[DFT-r2SCAN] Ga1 N2 Ni1 Ti4 [P-6m2] (remark: metallic, and in good metals electrons carry most of the heat): bulk/shear modulus ratio = 2.01, compressional wave velocity = 7.20 km/s, vt = 3.94 km/s, Debye velocity = 4.39 km/s, T_Debye = 566 K, κph,min = 1.6 W m-1 K-1
[DFT-r2SCAN] ScNiAs [F-43m]: bulk/shear modulus ratio = 1.68, compressional wave velocity = 6.11 km/s, vt = 3.52 km/s, Debye velocity = 3.91 km/s, T_Debye = 460 K, κph,min = 1.1 W m-1 K-1